Simulation summary

Formula & Space group & Functional & Remark & Result \\
\hline
AgTeS2 & Pmn21 & GGA-PBEsol & - & lowest zone-center optical phonon frequency (negative if imaginary) 34.52 cm^-1 \\
CFN & Pmmn & rVV10 & - & lowest zone-center optical phonon frequency (negative if imaginary) 57.42 cm^-1 \\
AlGaZnS$_{4}$ & I-4 & GGA-PBEsol & - & lowest zone-center optical phonon frequency (negative if imaginary) 104.8 cm^-1; average ε$_{∞}$ 5.774; n$_{avg}$ (long-wavelength limit, mean over directions) 2.403; optical birefringence (extraordinary minus ordinary) 0.025 \\
InCoPd$_{2}$ & P4/mmm & MACE-MPA-0 (machine-learned potential) & - & lowest zone-center optical phonon frequency (negative if imaginary) 97.09 cm^-1 \\
Cd$_{2}$Pt$_{2}$Mg$_{3}$ & R-3m & PET-OMat-S (machine-learned potential) & - & lowest zone-center optical phonon frequency (negative if imaginary) 47.50 cm^-1 \\
Sn$_{6}$CuPt & R-3 & r²SCAN & - & lowest zone-center optical phonon frequency (negative if imaginary) 34.73 cm^-1 \\
Al$_{4}$In$_{2}$YTb & P4/mmm & MACE-MPA-0 (machine-learned potential) & - & lowest zone-center optical phonon frequency (negative if imaginary) 80.26 cm^-1 \\
AuCu3-type Al$_{3}$U & - & HSE & not the ground state; doubtful & lowest zone-center optical phonon frequency (negative if imaginary) 166.3 cm^-1 \\
RuLaLiCsO$_{6}$ & F-43m & MACE-MPA-0 (machine-learned potential) & - & lowest zone-center optical phonon frequency (negative if imaginary) -222.9 cm^-1 \\
PbAs$_{2}$S$_{4}$ & R-3m & LDA & - & lowest zone-center optical phonon frequency (negative if imaginary) 51.46 cm^-1 \\
BaPbF6 & R-3 & PET-MAD-S 1.6+D3(BJ) (machine-learned potential) & - & lowest zone-center optical phonon frequency (negative if imaginary) 96.01 cm^-1 \\
Na$_{2}$AgCl$_{3}$ & P-3m1 & HSE & - & lowest zone-center optical phonon frequency (negative if imaginary) 58.68 cm^-1 \\
AlTi$_{3}$Ni$_{3}$Ru & R3m & SevenNet-0 (machine-learned potential) & - & lowest zone-center optical phonon frequency (negative if imaginary) 83.66 cm^-1 \\
Ir$_{2}$W$_{3}$Zr$_{3}$ & Pmm2 & GGA-PBEsol & - & lowest zone-center optical phonon frequency (negative if imaginary) 64.99 cm^-1 \\
Nb$_{15}$Ti & Pm-3m & PET-OMAD-S (machine-learned potential) & - & lowest zone-center optical phonon frequency (negative if imaginary) 99.22 cm^-1 \\
Zn$_{3}$HgS$_{2}$Te$_{2}$ & R3m & PET-MAD-S 1.6 (machine-learned potential) & - & lowest zone-center optical phonon frequency (negative if imaginary) 23.72 cm^-1 \\